{"compound": "Cu2NiMn3O8", "space_group": "Cm", "method": "r2SCAN+U", "remark": "the magnetic order is undecided", "maximum on-site magnetic moment [μ_B]": 3.94, "magnetization [T]": 0.72, "energetic preference for ferromagnetism over the lowest-lying alternative ordering [meV per magnetic atom]": -23, "lab value": "CuNi0.5Mn1.5O4 (alloy, spinel): saturation moment per atom = 0.45 μB (4.2 K)"}
{"compound": "ErRu3Si2", "space_group": "Imma", "method": "r²SCAN", "mass density [g cm⁻³]": 9.30, "signed distance to the hull of all other phases (positive above) [meV atom⁻¹]": 99, "N(E_F) [per eV per atom]": 0.76}